compound; space group; functional; formation energy from the elements [eV per atom]
Zr4Si5Ge3; Cm, #8; PET-OMat-S (machine-learned potential); -0.61